Simulation summary

crystal; symmetry; method; shear modulus [GPa]; Young's modulus [GPa]
HfZr4N5; R-3m; r2SCAN; 167; 412